{"formula": "dehydrated amorphous SiO2 surface exposing strained silicon atoms and bearing 1.4 free OH groups per square nanometer", "case": "surface O atom (bonded to 3 Si; 3.7 Å below the adsorbate-free surface's top heavy atom) beside intact adsorbed TaCl5, θ = 0.69 nm⁻²", "xc": "r²SCAN+rVV10", "remark": "one small patch, and a learned potential made the glass; the surface is metastable, as it has a lower form; at best metastable, as a reacted form is lower; a bond of the surface opens", "shortest O-Si bond distance [Å]": 1.76, "max. O-Si bond distance [Å]": 1.87}